Calculations on ordered GaP0.2As0.8 [I-4] with DFT (r2SCAN) yield a V/N of 22.2 Å3/atom.